Computed values

crystal & space group & method & formation energy from the elements [eV/atom] \\
\hline
tetragonal RhZrMg & #129 & DFT-PBEsol & -0.52 \\